DFT results

Crystal & Space group & Case & Theory & Remark & E_surf [J m-2] \\
\hline
Ca₂MgPt₂ (100) & Immm & t_film = 8.6 Å & r2SCAN & - & 1.04 \\
Ca₂CdO₃ (10-10) & P-3m1 & t_film = 11.7 Å & PBEsol & - & 1.81 \\
scheelite-type YVO4 & I41/a & (101) surface, 9.1 Å film & AM05 & doubtful: it includes the strain energy of another functional's geometry & 0.94 \\
FeCo₄Ni (11-20) & P3m1 & t_film = 6.1 Å & HSE12 & doubtful: it includes the strain energy of another functional's geometry & 0.84 \\
La₂Sc₂Sb₂P (100) & I4/mmm & t_film = 9.6 Å & PBEsol & - & 0.85 \\
Rb₂Cd₂OSe₂ (010) & C2/m & t_film = 6.4 Å & r2SCAN & - & 0.45 \\
Hf₃IrAl₃Si₂ (10-10) & P-62m & t_film = 22.7 Å & HSE06 & doubtful: it includes the strain energy of another functional's geometry & 1.53 \\
Au₂In (101) & I4/mcm & t_film = 13.6 Å & r2SCAN+D3(BJ)-ATM & - & 0.95 \\
YAu₄Zn₃ (10-10) & R-3m & t_film = 6.4 Å & r2SCAN & doubtful: it includes the strain energy of another functional's geometry & 1.04 \\
Ag₂GeS₂Te (100) & Imm2 & t_film = 6.2 Å & optB88-vdW & doubtful: it includes the strain energy of another functional's geometry & 0.43 \\
LaCoGeN & P4/nmm & (100) surface, 5.7 Å film & PBEsol & - & 1.71 \\
HfNbIn (110) & I4mm & t_film = 17.5 Å & HSE06 & doubtful: it includes the strain energy of another functional's geometry & 1.87 \\
Ti4SiBi2 & I4/mcm & (101) surface, 6.6 Å film & HSEsol & doubtful: it includes the strain energy of another functional's geometry & 1.59 \\
Mg₃Ru (100) & I4/mmm & t_film = 4.1 Å & HISS & doubtful: it includes the strain energy of another functional's geometry & 0.84 \\
indium monotelluride (101) & I4/mcm & t_film = 8.1 Å & PBEsol & - & 0.43 \\
Zr₄TiC₅ (110) & I4/mmm & t_film = 9.2 Å & PBEsol & - & 1.76 \\